At the r2SCAN+rVV10 level, the reaction C2H5S* → C2H4 + SH* at a full inhibitor layer of diethyl sulfide (bound by Et2S → C2H5S* + C2H5*; 2.5 per nm²) on bare Ru(0001) (1.57 nm² cell) (remark: this method missed its lab check on layers' densities and losses; the reference surface relaxed to a lower form) shows a ΔE‡ of 1.57 eV, a ΔE_rxn (adsorbed products) of 1.29 eV, an overall reaction energy to the desorbed, non-interacting products of 1.59 eV and a gaseous product desorption energy of 0.30 eV.